At the vdW-DF-cx level, CuAu-type IrNb (+0.8% biaxial strain in the (110) plane) shows a density of states within about 0.2 eV of the Fermi level of 0.839 states/eV per atom, a mean Fermi velocity of 6.107 10⁵ m/s, an energy relative to the unstrained cell of 1.885 meV/atom and a mean in-plane stress, positive in tension of 2.295 GPa. At the r²SCAN level, Au2GeSe3 in Cc shows a formation energy of -0.1 eV per atom.